rev-vdW-DF2 run on Ru(CH2CHCH2)2(ads) → Ru(CH2CHCH2)(CH2CCH2)(ads) + H(ads) on the Ru(0001) surface (remark: this method missed its lab check; the barrier may be far too high, as the path may not begin at the reactant's lowest pose) finished: activation barrier from the adsorbed reactant = 0.63 eV